Task: estimate the HSE06 result for a substitutional Se impurity at the S site (SeS) in Zr₂S (#164) (1 of 9 replaced).
Answer: substitution energy 0.96 eV

Q: What does HSEsol give for the (010) surface of AuGaTe3 (P-1) (12.8 Å film)?
A: The electron affinity is 4.56 eV.

Q: What does LDA give for the (101̄0) Y₄Zn₃Al surface (#166) (thickness t = 7.2 Å)?
A: The work function is 2.86 eV.

Task: estimate the vdW-DF2 result for the (001) surface of Au5Ag6Cu (Immm) (18.1 Å film) (remark: doubtful: it includes the strain energy of another functional's geometry).
Answer: surface energy 0.46 J/m2

Q: What does rev-vdW-DF2 give for a neutral Al vacancy (4-fold site) in MgInAlO4 (Cm) (28-atom cell, from the pure elements) (remark: doubtful: it includes the strain energy of another functional's geometry)?
A: The formation energy is 11.23 eV.

Q: What does r2SCAN give for S substituting for O (site 3 of 3) in LaFe3B4O12 (R32) (4.17% S) (remark: not the ground state)?
A: The net spin moment of the cell is 30 μB and the largest spin moment on one atom is 4.092 μB.

Task: estimate the N12 result for the (0001) SrCaSn₆ surface (#166) (thickness t = 10.9 Å).
Answer: work function 2.87 eV

Task: estimate the HSE06 result for the (101̄0) Ba₂NF surface (#166) (thickness t = 3.4 Å) (remark: doubtful: it includes the strain energy of another functional's geometry).
Answer: surface energy 0.55 J/m2

Task: estimate the PET-MAD-S 1.6 (machine-learned potential) result for CsPS₃ (#71).
Answer: bulk modulus 9 GPa

Q: What does PBEsol give for a neutral Cu vacancy (next to 2 Ag, 8 Cu and 2 Ir) in IrAgCu6 (P4/mmm) (32-atom cell, from the pure elements)?
A: The formation energy is 1.38 eV.

Q: What does HSE06 give for the (100) In₄AlP₄Sb surface (#119) (thickness t = 4.2 Å)?
A: The ionization energy is 4.92 eV.

Task: estimate the HSE06 result for the (112̄0) Pb₃CdSnS₅ surface (#160) (thickness t = 6.1 Å).
Answer: calculated smallest direct gap 0.888 eV

Task: estimate the HSE06 result for the (001) Hf₅NbRu₆ surface (#71) (thickness t = 20.3 Å) (remark: doubtful: it includes the strain energy of another functional's geometry).
Answer: surface energy 2.32 J/m2

Task: estimate the TM result for a substitutional As impurity at the Al site (AsAl) in RuAl₂ (#139) (1 of 18 replaced).
Answer: net spin moment of the cell 0.000 μB and largest spin moment on one atom 0.000 μB

Task: estimate the PET-OMat-S+D3(BJ) (machine-learned potential) result for a substitutional Na impurity at the Zn site (NaZn) in rocksalt zinc monoxide (#225) (1 of 27 replaced).
Answer: substitution energy -0.59 eV

Q: What does mBEEF give for the (0001) surface of Pt2Te (P63/mmc) (8.7 Å film)?
A: The work function is 5.16 eV.